HfNAt (Pmmn)
functional: r2SCAN+rVV10
monolayer thickness between outermost atomic centers: 6.39 Å
layer strain upon isolation from the bulk: 0.0 %
interlayer distance in the bulk crystal: 9.65 Å
d_min (interlayer, atom to atom): 4.28 Å

MoTe2 (Pmn2_1)
functional: r2SCAN+rVV10
monolayer thickness between outermost atomic centers: 4.10 Å
interlayer distance in the bulk crystal: 7.07 Å
d_min (interlayer, atom to atom): 3.99 Å

Ti2IBr3 (Pmn21)
functional: r2SCAN+U+rVV10
monolayer thickness between outermost atomic centers: 3.28 Å
layer strain upon isolation from the bulk: 0.0 %
interlayer distance in the bulk crystal: 6.46 Å
d_min (interlayer, atom to atom): 3.96 Å

NbPt2Se3 (P2_1/m)
functional: r2SCAN+rVV10
monolayer thickness between outermost atomic centers: 4.55 Å
interlayer distance in the bulk crystal: 6.93 Å
d_min (interlayer, atom to atom): 3.27 Å

In2Te3 (Cm)
functional: r2SCAN+rVV10
monolayer thickness between outermost atomic centers: 7.13 Å
interlayer distance in the bulk crystal: 10.31 Å
d_min (interlayer, atom to atom): 3.95 Å

BiSbAs2 (R3m)
functional: r2SCAN+rVV10
monolayer thickness between outermost atomic centers: 5.23 Å
layer strain upon isolation from the bulk: -0.7 %
interlayer distance in the bulk crystal: 8.05 Å
d_min (interlayer, atom to atom): 3.70 Å

CuP2Se (Pbca)
functional: r2SCAN+rVV10
monolayer thickness between outermost atomic centers: 6.04 Å
layer strain upon isolation from the bulk: -0.3 %
interlayer distance in the bulk crystal: 8.32 Å
d_min (interlayer, atom to atom): 3.63 Å

CoInCl6 (C2)
functional: r2SCAN+U+rVV10
monolayer thickness between outermost atomic centers: 2.68 Å
interlayer distance in the bulk crystal: 5.75 Å
d_min (interlayer, atom to atom): 3.53 Å

Ba3SrPd (Pmn2_1)
functional: r2SCAN+rVV10
monolayer thickness between outermost atomic centers: 5.12 Å
interlayer distance in the bulk crystal: 7.74 Å
d_min (interlayer, atom to atom): 4.49 Å

AlSiAsS (P3m1)
functional: r2SCAN+rVV10
monolayer thickness between outermost atomic centers: 4.52 Å
layer strain upon isolation from the bulk: -0.1 %
interlayer distance in the bulk crystal: 7.88 Å
d_min (interlayer, atom to atom): 3.98 Å

NiCoSe4 (P2/m)
functional: r2SCAN+rVV10
monolayer thickness between outermost atomic centers: 2.69 Å
interlayer distance in the bulk crystal: 4.99 Å
d_min (interlayer, atom to atom): 3.10 Å

NbVTe4 (P2/m)
functional: r2SCAN+rVV10
monolayer thickness between outermost atomic centers: 3.66 Å
interlayer distance in the bulk crystal: 7.03 Å
d_min (interlayer, atom to atom): 4.01 Å

PdGeTe4 (P2/m)
functional: r2SCAN+rVV10
monolayer thickness between outermost atomic centers: 3.22 Å
interlayer distance in the bulk crystal: 5.33 Å
d_min (interlayer, atom to atom): 3.24 Å

C5H5AgN2O2 (P21/c)
functional: r2SCAN+rVV10
monolayer thickness between outermost atomic centers: 6.32 Å
interlayer distance in the bulk crystal: 6.47 Å
d_min (interlayer, atom to atom): 2.19 Å

SnMo6Te6 (C2/m)
functional: r2SCAN+rVV10
monolayer thickness between outermost atomic centers: 6.38 Å
interlayer distance in the bulk crystal: 7.69 Å
d_min (interlayer, atom to atom): 3.90 Å

C6H8KNO4 (C2/c)
functional: r2SCAN+rVV10
monolayer thickness between outermost atomic centers: 10.52 Å
interlayer distance in the bulk crystal: 10.72 Å
d_min (interlayer, atom to atom): 2.29 Å

Ti2NbS6 (C2/m)
functional: r2SCAN+rVV10
monolayer thickness between outermost atomic centers: 2.96 Å
layer strain upon isolation from the bulk: 0.0 %
interlayer distance in the bulk crystal: 5.97 Å
d_min (interlayer, atom to atom): 3.59 Å

NiRh2F12 (P-1)
functional: r2SCAN+U+rVV10
monolayer thickness between outermost atomic centers: 6.98 Å
interlayer distance in the bulk crystal: 7.93 Å
d_min (interlayer, atom to atom): 2.78 Å

VPS4 (C2/m)
functional: r2SCAN+rVV10
monolayer thickness between outermost atomic centers: 2.61 Å
layer strain upon isolation from the bulk: 0.0 %
interlayer distance in the bulk crystal: 5.66 Å
d_min (interlayer, atom to atom): 3.57 Å

Ce2SiI2 (P-3m1)
functional: r2SCAN+rVV10
monolayer thickness between outermost atomic centers: 7.42 Å
layer strain upon isolation from the bulk: 0.0 %
interlayer distance in the bulk crystal: 10.83 Å
d_min (interlayer, atom to atom): 4.26 Å

C10H8AgClN2 (C2/c)
functional: r2SCAN+rVV10
monolayer thickness between outermost atomic centers: 5.35 Å
interlayer distance in the bulk crystal: 6.66 Å
d_min (interlayer, atom to atom): 2.80 Å

Bi2TeS2 (R-3m)
functional: r2SCAN+rVV10
monolayer thickness between outermost atomic centers: 7.05 Å
layer strain upon isolation from the bulk: -0.5 %
interlayer distance in the bulk crystal: 9.67 Å
d_min (interlayer, atom to atom): 3.59 Å

PdV2Te6 (C2/m)
functional: r2SCAN+rVV10
monolayer thickness between outermost atomic centers: 3.68 Å
interlayer distance in the bulk crystal: 6.07 Å
d_min (interlayer, atom to atom): 3.71 Å

YVSe2S2 (P-1)
functional: r2SCAN+rVV10
monolayer thickness between outermost atomic centers: 5.46 Å
interlayer distance in the bulk crystal: 7.02 Å
d_min (interlayer, atom to atom): 3.59 Å